DFT results

When the C-O pair (CN–ON) in zinc-blende boron nitride (q = 0) is calculated with r2SCAN (remark: such values missed their lab check, which had only other elements), the initial-state B 1s binding-energy shift from the perfect crystal (one atom 1.0 Å from the defect's centre) is -0.39 eV, the initial-state B 1s binding-energy shift from the perfect crystal (mean over 2 atoms 2.0 Å from the defect's centre) is -1.21 eV, the initial-state B 1s binding-energy shift from the perfect crystal (mean over 2 atoms 2.1 Å from the defect's centre) is 0.93 eV, the initial-state B 1s binding-energy shift from the perfect crystal (one atom 2.7 Å from the defect's centre, the lower in value of 2 sorts there) is -1.19 eV and the initial-state B 1s binding-energy shift from the perfect crystal (one atom 2.7 Å from the defect's centre, the higher in value of 2 sorts there) is 0.97 eV.